Calculated properties

compound  case  theory  remark  core-level Hf 4f7/2 binding-energy shift (relative to the substrate's own line) [eV]  initial-state part of the Hf 4f7/2 shift (relative to the substrate's own line) [eV]  final-state (screening) part of the Hf 4f7/2 shift (relative to the substrate's own line) [eV]
amorphous HfO$_2$ surface with OH at an areal density of 6.7 nm⁻²  surface Hf atom (bonded to 6 O, and to Cl of the adsorbate; 1.4 Å below the adsorbate-free surface's top heavy atom) beside intact adsorbed SiMeCl3, surface concentration Γ = 0.84 nm⁻²  r²SCAN ΔSCF on r²SCAN+rVV10 geometries  its lab check passed, but had no case like this; one small patch, and a learned potential made the glass; at best metastable, as a reacted form is lower; a bond of the surface opens; less sure for a transition metal in a compound  0.72  0.46  0.26